| Compound | Space group | Theory | Eg (QSGW with vertex corrections) [eV] | Minimum direct band gap from QSGW with vertex corrections [eV] |
|---|---|---|---|---|
| Zn2Ge2AsP3 | C2, no. 5 | QSGW with the vertex | 1.99 | 2.05 |